Calculations on BiScO₃ (space group #161) with DFT (r2SCAN) yield a density of 7.27 g/cm³, an energy above competing phases of 27 meV/atom and a cohesive energy of 5.51 eV/atom.

With r²SCAN+rVV10, we obtain for MgZnGe2As4 (space group I-4) a density of 4.75 g/cm³, an energy above competing phases of 19 meV/atom and a cohesive energy of 3.25 eV/atom.